Computed values

- substrate-free HfO2 film with a thickness of 8 cation layers, cut parallel to the (001) plane of the polar Pca21 crystal, polar axis ∥ c, H2O coverage of 2 per 26 Å² cell on each face, face signs from as-cut P: r2SCAN+rVV10 (remark: not checked against measurements) energy of the crystal that it was cut from relative to the bulk monoclinic (P21/c) phase 44.8 meV per cation
- substrate-free ZrO2 film with a thickness of 8 cation layers, cut parallel to the (101) plane of the polar Pca21 crystal, polar c axis, OH⁻ groups added to the positive face and H⁺ ions to the negative face, 2 of each per 37 Å² surface cell: LDA on r2SCAN+rVV10 geometries (remark: not checked against measurements) energy of the crystal that it was cut from relative to the bulk monoclinic (P21/c) phase 40.1 meV per cation